Computed values

[r2SCAN] V6AlSiC4 (P-6m2) (remark: doubtful: it includes the strain energy of another functional's geometry): E_form = -0.6 eV/atom
[PBEsol] ordered Ta0.5Nb0.5Mo2 (F-43m): E_form = 0.1 eV/atom
[LDA] CuPt-ordered GaP0.5As0.5 (R3m) (remark: doubtful: it includes the strain energy of another functional's geometry): E_form = -0.3 eV/atom
[MACE-MPA-0 (machine-learned potential)] RbKO (P4/nmm): E_form = -1.0 eV/atom
[PBE] CaPb2Bi2 (P-3m1) (remark: doubtful: it includes the strain energy of another functional's geometry): E_form = -0.2 eV/atom
[PBE] TiS2 (P63mc) (remark: doubtful: it includes the strain energy of another functional's geometry): E_form = -1.4 eV/atom [measured: TiS2 (A (low-temperature solid), P-3m1): formation enthalpy = -407.1 kJ/mol (298 K)]
[PBE] hafnium zirconium nitride Hf2Zr2N3 (R3m): E_form = -1.5 eV/atom
[PBE+D3(BJ)] ordered MoS0.25Se1.5Te0.25 (Pm): E_form = -0.7 eV/atom
[PBE+U] rubidium potassium manganese oxide Rb3K2Mn3O6 (I-42d): E_form = -1.6 eV/atom
[rSCAN] HgAl2SiO6 (P-3m1) (remark: doubtful: it includes the strain energy of another functional's geometry): E_form = -2.2 eV/atom
[PET-MAD-S 1.6+D3(BJ) (machine-learned potential)] cesium silver antimony bromide double perovskite: E_form = -1.4 eV/atom
[MACE-MPA-0 (machine-learned potential)] AuO2 (gold dioxide) (Cmcm) (remark: doubtful: it includes the strain energy of another functional's geometry): E_form = 0.1 eV/atom
[PET-OMAD-S (machine-learned potential)] CdSiN2 (R3m): E_form = -0.2 eV/atom
[PBE] intermetallic Au4NiIn2Sn (Pmm2): E_form = 0.0 eV/atom
[PET-MAD-S 1.6 (machine-learned potential)] Al3B3N4As2 (P3m1) (remark: doubtful: it includes the strain energy of another functional's geometry): E_form = -0.1 eV/atom
[SevenNet-l3i5 (machine-learned potential)] lithium scandium indium oxide Li2ScInO4 (I-4m2): E_form = -2.3 eV/atom
[PBEsol] Al2GeSiO7 (Cm): E_form = -2.6 eV/atom
[PBEsol] ordered Hf0.5Ti0.5N (C2/m): E_form = -1.9 eV/atom
[r2SCAN] CaMnS2 (I41/amd) (remark: doubtful: it includes the strain energy of another functional's geometry): E_form = -1.8 eV/atom
[vdW-DF-cx] MgGe2HfO5 (P3m1) (remark: doubtful: it includes the strain energy of another functional's geometry): E_form = -2.1 eV/atom
[PBE] Ge3CdS2Te2 (P4/mmm): E_form = -0.1 eV/atom
[rVV10] chromium molybdenum oxide CrMoO6 (Pm): E_form = -1.9 eV/atom
[rev-vdW-DF2] SnO (tin monoxide) (Pmn21): E_form = -1.4 eV/atom [measured: SnO (P4/nmm): formation enthalpy = -68.4 kcal/mol, or -1.48 eV/atom (single crystal, 298 K)]
[r2SCAN] CaPd2As2 (I4/mmm) (remark: doubtful: it includes the strain energy of another functional's geometry): E_form = -0.8 eV/atom
[revPBE] cubic tetranickel nitride: E_form = 0.1 eV/atom
[PET-MAD-S 1.6 (machine-learned potential)] intermetallic Cd2AgAl (F-43m): E_form = 0.1 eV/atom
[r2SCAN] MgPbAl4O8 (F-43m): E_form = -2.8 eV/atom
[MACE-MPA-0 (machine-learned potential)] MnFeCo2Pt2Ni2 (P4/mmm): E_form = -0.1 eV/atom
[SCAN] LaKO2 (P63/mmc) (remark: doubtful: it includes the strain energy of another functional's geometry): E_form = -2.7 eV/atom
[PBEsol] intermetallic NiCu2AuSn2 (I4mm): E_form = -0.1 eV/atom
[PBEsol] intermetallic AuAg3In (R3m): E_form = 0.0 eV/atom
[MACE-MPA-0 (machine-learned potential)] titanium chromium nitride Ti3CrN4 (C2/m): E_form = -1.4 eV/atom